MgCdZnO3 (Imm2) was studied in DFT-r2SCAN, where its hole mass (harmonic mean over directions) equals 0.741 m_e.

Within DFT-PBEsol, Sr6Te2S3Se (C2, No. 5) is found to have a hole mass (harmonic mean over directions) of 0.443 m_e, a shear modulus (Hill average) of 28.06 GPa, a Young's modulus (Hill average) of 69.42 GPa, a highest zone-centre vibration of the computed cell of 224.7 cm⁻¹, an energy of mixing from Sr6S5Se and Sr6Te5Se in the C2/m structure of 37.20 meV/atom and a Poisson's ratio (Hill average) of 0.237.

Within AM05, Cu4TiTe4 (I-42m, No. 121) is found to have a hole mass (harmonic mean over directions) of 0.791 m_e.

Within DFT-r2SCAN, LiAlI4 (I-4, No. 82) is found to have a hole mass (harmonic mean over directions) of 1.413 m_e.

Within DFT-r2SCAN, Li2AlBS4 (I-4) is found to have a hole mass (harmonic mean over directions) of 0.613 m_e.

PbMg2CdZn2Se6 (Cm, No. 8) was studied in DFT-HSE06 (remark: doubtful), where its hole mass (harmonic mean over directions) equals 1.262 m_e.

LuMoO4I (C2/m, No. 12) was studied in DFT-PBEsol (remark: doubtful), where its hole mass (harmonic mean over directions) equals 0.733 m_e.

Within DFT (LDA), Sn3MgO4 (Amm2, No. 38) is found to have a hole mass (harmonic mean over directions) of 0.837 m_e.

CsTlTiF6 (P312, No. 149) was studied in DFT-PBEsol (remark: doubtful), where its hole mass (harmonic mean over directions) equals 4.957 m_e.

Within DFT-r2SCAN, RbMg4P2As (P4/mmm) is found to have a hole mass (harmonic mean over directions) of 0.893 m_e.

Ba2CdH6 (Fm-3m, No. 225) was studied in vdW-DF3-opt2, where its hole mass (harmonic mean over directions) equals 0.339 m_e, its shear modulus (Hill average) equals 25.72 GPa, its Young's modulus (Hill average) equals 62.94 GPa, its elastic constant C11 equals 71.02 GPa and its elastic constant C12 equals 21.45 GPa.

Mg2CdZnO4 (Cm) was studied in DFT-PBEsol, where its hole mass (harmonic mean over directions) equals 0.834 m_e, its shear modulus (Hill average) equals 33.33 GPa, its Young's modulus (Hill average) equals 91.37 GPa, its Poisson's ratio (Hill average) equals 0.371 and its longitudinal speed of sound in a polycrystal equals 5.876 km/s.

NaAgSe (Cmme, No. 67) was studied in DFT-PBEsol, where its hole mass (harmonic mean over directions) equals 1.010 m_e, its shear modulus (Hill average) equals 5.95 GPa and its Young's modulus (Hill average) equals 16.53 GPa.

KSnH (Ama2, No. 40) was studied in revTPSS, where its hole mass (harmonic mean over directions) equals 0.418 m_e.

Within WC, magnesite (MgCO3) (R-3c, No. 167) ((0001) biaxial strain, ε = +0.75%) is found to have a hole mass (harmonic mean over directions) of 2.984 m_e, an energy relative to the unstrained cell of 0.883 meV/atom and a mean in-plane stress, positive in tension of 2.042 GPa.

BGa2As2Sb (P3m1, No. 156) was studied in SCAN, where its hole mass (harmonic mean over directions) equals 0.135 m_e.